Computed values

Q: What does DFT (r2SCAN) give for Ba substituting for Sr in Sr4BiP2 (space group I-42d) (1 in 16)?
A: The density of electronic states g(E) within roughly 0.4 eV on either side of the Fermi level is 0.756 states/eV per atom.

Task: estimate the DFT (PBEsol) result for hexagonal GeYZn (space group P6_3/mmc).
Answer: density of electronic states g(E) within roughly 0.4 eV on either side of the Fermi level 0.255 states/eV per atom